Simulation summary

Cs<sub>3</sub>NiO<sub>2</sub>(CO<sub>3</sub>) [P-1] / r2SCAN+U / density: 3.93 g/cc / ΔE vs. competing phases: 42 meV per atom
Tl<sub>2</sub>AgSbSe<sub>4</sub> [I-42m] / r2SCAN / net spin moment: 0.0 μB per atom
Na4In3I13 [P-43m] / PBE / mean atomic volume: 103 Å³ per atom
TlPt<sub>2</sub>O<sub>4</sub> [P-1] / r2SCAN / mean atomic volume: 13 Å³ per atom
Li<sub>2</sub>Fe<sub>3</sub>TeO<sub>8</sub> [C2/m] / r2SCAN+U / theoretical smallest direct gap: 0.87 eV
LaBe<sub>2</sub>H<sub>7</sub> [P4<sub>1</sub>2<sub>1</sub>2] / r2SCANh / theoretical energy band gap: 3.3 eV
KMg<sub>2</sub>InCl<sub>6</sub> [Pmn2<sub>1</sub>] / G0W0@r2SCAN / theoretical E<sub>g</sub>,dir − E<sub>g</sub> (G0W0, no excitonic effects): 0.03 eV
Ba2NH [R-3m] / r2SCAN / density: 5.01 g/cc / ΔE vs. competing phases: 13 meV per atom / crystal binding energy relative to isolated atoms: 3.47 eV/atom